With r2SCAN ΔSCF on HSE06 geometries, we obtain for an In atom (bonded to 6 O at 2.09 to 2.37 Å; 4.6 Å into the amorphous InGaZnO4 from the interface) in a stack of a-Al2O3/a-InGaZnO4 stack (remark: atoms' shifts narrowly missed their lab check; one small model of the interface) an In 3d binding energy shift relative to the average inside the amorphous InGaZnO4 of 0.22 eV.
With rev-vdW-DF2, we obtain for the band of the twist of NH2 bonded to two Si (mixed with the Mo-N stretch of N bonded to Mo and Si; the higher in wavenumber of 2 such; one mode per cell) at the reacting site after the step N-H* + MoF6 → N-MoF5* + HF on β-Si3N4(0001) with 6.0 NH2/nm² and 6.0 NH/nm² (slab model with a cell area of 1.5 nm²) (remark: such values missed their lab check in r2SCAN+rVV10; the product may have lower forms) a ν̃_harm of 1121 1/cm.
Calculations on a two-atom system of uncharged Se and Hg in free space (lowest electronic state found, unrestricted calculation) with scalar-relativistic r2SCAN yield a spin-squared expectation value ⟨S²⟩ at 0.35 Å of 1.00, a spin-squared expectation value ⟨S²⟩ at 0.4 Å of 2.00, a spin-squared expectation value ⟨S²⟩ at 0.45 Å of 2.02, a spin-squared expectation value ⟨S²⟩ at 0.5 Å of 0.00, a spin-squared expectation value ⟨S²⟩ at 0.6 Å of 0.77 and a spin-squared expectation value ⟨S²⟩ at 0.7 Å of 0.71.
With PBEsol, we obtain for Sc segregated at the Σ5 (310)[001] symmetric tilt grain boundary in fcc Cu (1 solute atom per 0.81 nm²) (remark: only its sign in r2SCAN was checked against measurements) an effect of solute on work of separation, per solute atom, Rice-Wang (positive = cohesion-enhancing, negative = embrittling), without solute rearrangement to other surface sites of 0.79 eV.
Calculations on Al on one Ir site paired with O displaced from the center of a second, vacant Ir site in iridium (Ir) (Fm-3m, No. 225) (supercell of 108 sites, pair distance 2.89 Å, ideal sites 2.72 Å apart, 1 shared host neighbour, O with 3 neighbouring Ir) with PBEsol on rescaled r2SCAN geometries (remark: the same calculation in r2SCAN missed its lab check on indium's pairs in Cu and Ag; may include binding to the vacancy beside O) yield a binding energy (positive for attraction) of 0.122 eV.
With LDA, we obtain for the tetragonal (P42/nmc) phase of HfO2 with cation-site Sc on 3.12% of cation sites and anion-site F on 1.56% of anion sites (zero pressure, one Hf31ScO63F SQS) (remark: not checked against measurements) a theoretical VBM–CBM gap (counting any defect levels) of 4.44 eV.
Calculations on the reaction Hf(NMe2)4 → HfC8H24N4(H)* (in which the surface's O-H bond parts, with what it took from the surface in brackets; Hf(NMe2)4 = tetrakis(dimethylamido)hafnium) at a full inhibitor layer of benzenethiol (bound by PhSH + OH* → C6H5S* + H2O; 4.2 per nm²) on amorphous HfO2 surface bearing 6.7 OH groups per nm² (surface cell area 1.19 nm², p = 10 Pa) with transition-state theory on optB88-vdW//r2SCAN+rVV10 (remark: not checked against measurements; an unconfirmed saddle; one patch of a glass that a learned potential made; other bonds change too; with estimated vibrations) yield an Arrhenius activation energy for reaction from the adsorbed state (250 °C) of 2.47 eV, a common logarithm of the forward reaction rate coefficient (per second, from the adsorbed state) at 250 °C of -13.9 and a base-10 logarithm of the per-site forward rate in s⁻¹ at 250 °C, assuming no reverse reaction of -20.4.
With B2GP-PLYP-D3(BJ)//ωB97X-D3(BJ), we obtain for gaseous LaCl3(AsH3) (name: (arsine)trichlorolanthanum) (remark: not checked against measurements) an ionization energy without geometry relaxation of 10.57 eV, an adiabatic IP of 9.20 eV, an electron affinity (vertical) of 0.57 eV, an adiabatic EA of 1.07 eV and a vertical detachment energy of the anion of 1.40 eV.
With r2SCAN+rVV10, we obtain for Mg/1T-TiS2 monolayer with one upper-face S monovacancy (one Mg atom, no substrate) (remark: not checked against measurements; a trap on the path costs more to leave; assumes that the spin changes freely) a penetration barrier from above, relative to the landing site of 1.60 eV and a penetration barrier from below, relative to the landing site of 2.26 eV.
Calculations on RuO4 adsorbed on a full inhibitor layer of methanethiol (bound by MeSH → CH3S* + ½ H2; 6.3 per nm²), less one molecule per cell, on bare Ru(0001) (1.57 nm² cell, gas at 10 Pa) with transition-state theory on r2SCAN+rVV10 (remark: not checked against measurements; the inhibitors move aside, over an unknown barrier; with estimated vibrations) yield a log10 of the fractional coverage of physisorbed or chemisorbed intact molecules in equilibrium with the gas at 250 °C, not counting reactions of 0.0.
Calculations on a (0001) slab in vacuum with 6 cation layers cleaved from bulk wurtzite AlN (space group P6_3mc) (2×2 slab, positive and negative faces covered with NH2⁻ and H⁺, respectively, at 2 per 33 Å² each) with PBEsol on r2SCAN+rVV10 geometries (remark: not checked against measurements; unsure, as the film's gap is nearly or fully closed in r2SCAN+rVV10; sensitive to the arrangement of H) yield an electron potential energy in vacuum outside the positive polar surface minus that outside the negative one of -3.26 eV.
With HSE06, we obtain for the point defect Ce_C in cubic diamond (carbon) a shortest Ce–C bond length, q = -1 of 2.00 Å and a Ce displacement from the ideal lattice site, charge state -1 of 0.06 Å.